Li3GdSb2 (P-3m1, no. 164) by PET-OMat-S (machine-learned potential) → Hill-averaged shear modulus G_H 32.01 GPa, isotropic Young's modulus in the Voigt–Reuss–Hill (VRH) scheme 76.50 GPa, elastic constant C11 91.88 GPa, elastic constant C12 17.32 GPa, elastic constant C13 17.89 GPa, elastic constant C33 86.28 GPa
Pb2HgSTeSe (Cm, no. 8) by r²SCANh → average volume per atom 29.0 Å^3/atom